Simulation summary

Task: estimate the PBE0-D3(BJ)/SMD//B3LYP-D4 result for the aqueous cleavage of the Si-O bond of Si(CH3)3-OSi(OH)3 (a cluster model of a silylated oxide or low-k film) by water (helped by HF) (3 further explicit waters, etchant at 1 mol/L, direct path with no adduct) (remark: this method missed its lab check; the change with temperature is unreliable).
Answer: base-10 logarithm of the per-bond Eyring rate in s⁻¹ at 80 °C and an etchant concentration of 1 mol L⁻¹ -5.0

Q: What does DLPNO-CCSD(T)/CBS//B3LYP-D4 plus ωB97M-V/SMD solvation give for the aqueous cleavage of the Si-C bond of Si(OH)3-CH2SiH3 (a cluster model of SiC or SiCO) by acid hydrolysis with H3O⁺ (2 further explicit waters, etchant at 1 mol/L, dissociative path) (remark: this method missed its lab check; the change with temperature is unreliable; probably too high, as the hydronium must stay beside the bond)?
A: The base-10 logarithm of the per-bond Eyring rate in s⁻¹ at 80 °C and an etchant concentration of 1 mol L⁻¹ is -11.6 and the base-10 logarithm of the per-bond Eyring rate in s⁻¹ at 160 °C and an etchant concentration of 1 mol L⁻¹ is -8.7.

Q: What does ωB97M-V/C-PCM//B3LYP-D4 give for the aqueous cleavage of the Si-Si bond of Si(OH)-Si across the dimer of a nine-atom cage cut from Si(100) and capped with H (a cluster model of silicon) by HF (3 additional explicit water molecules, 1 M etchant, associative mechanism) (remark: this method missed its lab check; the change with temperature is unreliable)?
A: The base-10 logarithm of the per-bond Eyring rate in s⁻¹ at 80 °C and an etchant concentration of 1 mol L⁻¹ is 1.3.

Q: What does PBE0-D3(BJ)/SMD//B3LYP-D4 give for Ge-Ge cleavage by OH⁻(aq) in SiGe modeled as the Ge(GeH3)(SiH3)(OH)-GeH3 cluster (3 additional explicit water molecules, 1 M etchant, associative mechanism) (remark: this method missed its lab check; the change with temperature is unreliable; ωB97M-V's barriers for Ge and SiGe are far above those from measured etch rates)?
A: The base-10 logarithm of the per-bond Eyring rate in s⁻¹ at 80 °C and an etchant concentration of 1 mol L⁻¹ is -0.7.